crystal & space group & case & theory & remark & E$_{surf}$ [J m-2] \\
\hline
RbKAuAs & Ama2, No. 40 & (110) slab, slab thickness = 7.3 Å & hybrid DFT (HSE06) & doubtful: it includes the strain energy of another functional's geometry & 0.49 \\